| Formula | Symmetry | Method | ρ [g/cc] | Energy relative to competing phases [meV atom⁻¹] |
|---|---|---|---|---|
| MnFeF6 | C2, no. 5 | r²SCAN+U | 3.70 | 9 |